{"compound": "a shorted capacitor of wurtzite ZnO (0001) between Ti(0001) electrodes", "system": "8 cation planes thick, hcp Ti strained to fit the film, single domain", "method": "r²SCAN+rVV10", "remark": "not checked against measurements", "bulk-averaged out-of-plane polar cation–anion offset Δz_bulk [Å]": 0.63}